Formula & Space group & Case & Theory & Result \\
\hline
monoclinic Hf3Ta4C7 & Cm, No. 8 & - & hybrid DFT (HSE06) & density of states within about 0.4 eV of the Fermi energy 0.209 states/eV per atom \\
tetragonal MgPt2Al & I4/mmm, No. 139 & In replacing Mg (In_Mg), 1-in-8 replacement & hybrid DFT (HSE06) & density of states within about 0.4 eV of the Fermi energy 0.242 states/eV per atom \\
monoclinic WAs2 & C2/m, No. 12 & - & HSE03 & density of states within about 0.4 eV of the Fermi energy 0.300 states/eV per atom \\
orthorhombic RhPt2B & Pmmn, No. 59 & - & rev-vdW-DF2 & density of states within about 0.4 eV of the Fermi energy 0.707 states/eV per atom \\
hexagonal MoIr3 & P6_3/mmc, No. 194 & Nb replacing Mo (Nb_Mo), 16.7% Nb substitution & LAK & density of states within about 0.4 eV of the Fermi energy 0.543 states/eV per atom \\
trigonal Au3In4Sn2 & P-3m1, No. 164 & - & DFT-PBEsol & density of states within about 0.4 eV of the Fermi energy 0.360 states/eV per atom \\
ZrV4Mo & F-43m & neutral V vacancy, 24-atom cell & vdW-DF3-opt2 & density of states within about 0.4 eV of the Fermi energy 1.250 states/eV per atom \\
orthorhombic La6Pd12PtZn4 & Amm2, No. 38 & middle pair & HISS & density of states within about 0.4 eV of the Fermi energy 0.313 states/eV per atom \\
tetragonal VW2GeSi5 & I4mm, No. 107 & - & hybrid DFT (HSE06) & density of states within about 0.4 eV of the Fermi energy 0.202 states/eV per atom \\
rhombohedral V4Cr & R-3m, No. 166 & neutral vanadium vacancy (Vac_V) (14-fold site), 35 atoms per supercell & r2SCAN+rVV10 & density of states within about 0.4 eV of the Fermi energy 1.298 states/eV per atom \\
rhombohedral Al8C3N4 & R-3m, No. 166 & - & EV93 & density of states within about 0.4 eV of the Fermi energy 0.091 states/eV per atom \\
rhombohedral Pt2PdNi5 & R3m, No. 160 & - & AM05 & density of states within about 0.4 eV of the Fermi energy 1.494 states/eV per atom; spin polarization around the Fermi energy -59.03 %; max. atomic spin moment m_s 0.750 μ_B \\